DFT results

Task: estimate the r²SCAN+rVV10 result for amorphous C-Si-H (32 at.% Si and 11 at.% H, balance C, density 2.362 g/cm³) (remark: a learned potential made the glass; this method failed its lab check; its conductivities tend to be low).
Answer: k$_{AF}$ (T = 600 K) 1.18 W/m-K